Simulation summary

formula & space group & case & theory & remark & result \\
\hline
InGaZnO4 & R3m & +2% biaxial strain in the (0001) plane & PBEsol & doubtful & directionally averaged hole effective mass (harmonic mean) 1.001 m₀ \\
strontianite (SrCO$_3$) & Pnma & - & GLLB-SC & doubtful & directionally averaged hole effective mass (harmonic mean) 2.924 m₀ \\
Mo$_2$W$_2$SSe$_7$ & P3m1 & -1.5% equibiaxial strain in (0001) & GFN1-xTB (tight binding) & - & directionally averaged hole effective mass (harmonic mean) 1.390 m₀; energy difference ΔE with respect to the unstrained lattice 4.945 meV atom⁻¹; direction-averaged in-plane stress σ$_{ip}$ (positive for tension) -2.846 GPa \\
Al$_2$Ga$_2$P$_3$As & Amm2 & under +5.4% shear between [001] and [010] & PBEsol+D3(BJ) & - & directionally averaged hole effective mass (harmonic mean) 0.281 m₀; energy difference ΔE with respect to the unstrained lattice 11.22 meV atom⁻¹; shear stress component 3.225 GPa \\
Hf$_3$SiO$_8$ & Immm & - & SCAN & - & directionally averaged hole effective mass (harmonic mean) 1.739 m₀ \\
Hf$_3$SnPb$_2$O$_9$ & P4/mmm & - & PW91 & - & directionally averaged hole effective mass (harmonic mean) 0.467 m₀ \\
Ge$_2$Si & Imma & - & rev-vdW-DF2 & - & directionally averaged hole effective mass (harmonic mean) 0.081 m₀ \\
delafossite CuScO$_2$ & R$\bar{3}$m & at 6 gigapascals & LDA & doubtful & directionally averaged hole effective mass (harmonic mean) 0.831 m₀ \\